DFT results

* low-density a-InGaZnO4 (ρ = 5.53 g/cm³), O atom (neighbours Ga at 1.80 Å (which has 4 O), In at 2.13 Å (5 O), In at 2.20 Å (5 O); 2.74 Å from the defect) at an O vacancy (charge 0; the missing O was bonded to 2 In and 2 Ga; nearest metals Ga at 1.8 Å, In at 1.9 Å, Ga at 2.4 Å, In at 2.6 Å and Ga at 3.4 Å): LAK on r2SCAN geometries (remark: such values missed their lab check; a learned potential made the glass; the sign means little, as η is near 1) electric quadrupole coupling constant C_Q of the O-17 nucleus 5.00 MHz, asymmetry η_Q of the quadrupole coupling tensor 0.92